{"formula": "orthorhombic Al1 Pb1 Rb1 Te3", "sg": "Cmcm, #63", "xc": "r2SCAN+rVV10", "occupation n_5s per Te atom": 1.7, "occupied Te 5s band center relative to the valence band maximum [eV]": -10.78, "occupation n_5p per Te atom": 4.6, "occupied Te 5p band center relative to the valence band maximum [eV]": -2.15}
{"formula": "monoclinic Au1 Pa1 Te4 Tl1", "sg": "P2₁/m, #11", "xc": "r2SCAN+rVV10", "average Bader charge of Tl [e]": 0.53, "average Bader charge of Au [e]": -0.39, "average Bader charge of Pa [e]": 1.86, "average Bader charge of Te [e]": -0.50}
{"formula": "tetragonal Ba1 F1 Sc1 Te2", "sg": "P4/mmm, #123", "xc": "r2SCAN+rVV10", "first-neighbor distance r(Sc–F) [Å]": 2.09, "first-neighbor distance r(Sc–Te) [Å]": 2.89, "first-neighbor distance r(Ba–Te) [Å]": 3.57}
{"formula": "orthorhombic Al2 Mn1 O8 Te1", "sg": "Cmmm, #65", "xc": "r2SCAN+U", "effective electron mass in the c direction [m₀]": 2.6, "electron effective mass along [010] [m₀]": 4.5, "me*[100] [m₀]": 13}
{"formula": "rhombohedral Co3 Ni3 Si2", "sg": "R3m, #160", "xc": "r2SCAN", "ΔEf [eV per atom]": -0.3}
{"formula": "cubic N1 Ti3 Tl1", "sg": "Pm3̄m, #221", "xc": "r2SCAN", "first-neighbor distance r(Ti–N) [Å]": 2.10, "first-neighbor distance r(Ti–Tl) [Å]": 2.97}
{"formula": "cubic F6 Fe1 Li1 Rb2", "sg": "Fm3̄m, #225", "xc": "r2SCAN+U", "splitting between the top valence band and the next same-spin band [eV]": 0.16}
{"formula": "tetragonal Ca2 Cu4 Ge3 Pd1", "sg": "P4̄m2, #115", "xc": "r2SCAN", "average Bader volume per Ca atom [Å3]": 13.5, "average Bader volume per Pd atom [Å3]": 20.4, "average Bader volume per Cu atom [Å3]": 15.5, "average Bader volume per Ge atom [Å3]": 20.7}
{"formula": "orthorhombic C4 Rh1 Sc3", "sg": "Immm, #71", "xc": "r2SCAN", "color coordinate L*": 72, "CIELAB a* (+ red, − green)": -1, "CIELAB b* (+ yellow, − blue)": 3, "chroma C*": 3}
{"formula": "trigonal Ca1 O8 S2 Sr1", "sg": "P3̄m1, #164", "xc": "r2SCAN", "occupation n_3p per S atom": 1.2, "occupied S 3p band center relative to the valence band maximum [eV]": -6.00, "occupation n_2p per O atom": 5.0, "occupied O 2p band center relative to the valence band maximum [eV]": -2.70}
{"formula": "orthorhombic Al2 Ni1 Rh1", "sg": "Pmma, #51", "xc": "r2SCAN", "first-neighbor distance r(Ni–Al) [Å]": 2.49, "first-neighbor distance r(Rh–Al) [Å]": 2.54}
{"formula": "MgSe2O6F2", "sg": "P-3", "xc": "r2SCAN+rVV10", "average Bader charge of Mg [e]": 1.79, "average Bader charge of Se [e]": 3.07, "average Bader charge of O [e]": -1.12, "average Bader charge of F [e]": -0.61}
{"formula": "tetragonal Ba1 F2 I1 Na1", "sg": "P4mm, #99", "xc": "r2SCAN+rVV10", "occupation n_5p per Ba atom": 5.9, "occupied Ba 5p band center relative to the valence band maximum [eV]": -10.57, "occupation n_5p per I atom": 5.7, "occupied I 5p band center relative to the valence band maximum [eV]": -0.69, "occupation n_2p per F atom": 5.8, "occupied F 2p band center relative to the valence band maximum [eV]": -2.75}
{"formula": "monoclinic As1 Pt2", "sg": "C2/m, #12", "xc": "r2SCAN", "real part of the dielectric function at 633 nm": -5.5, "imaginary permittivity ε″ at 633 nm": 19}
{"formula": "triclinic Br2 Te2 Tl2 U1", "sg": "P1̄, #2", "xc": "r2SCAN+rVV10", "ΔEf [eV per atom]": -0.9}
{"formula": "orthorhombic Ca1 Ru4 Si2", "sg": "Cmmm, #65", "xc": "r2SCAN", "Ca 3d PDOS at EF (states/eV/Ca atom)": 0.091, "Ru 4d PDOS at EF (states/eV/Ru atom)": 0.45, "Si 3p PDOS at EF (states/eV/Si atom)": 0.10}